compound	space group	case	functional	dissociative adsorption barrier of gas-phase H$_{2}$S (MLIP, on MLIP-relaxed structures) [eV]	energy barrier for H$_{2}$S(ads) dissociation from a machine learning force field (MLFF), with structures optimised by the same model [eV]
PtPb2	I4/mcm	(100) surface	PET-MAD (on structures that it relaxed, not DFT)	0.00	0.25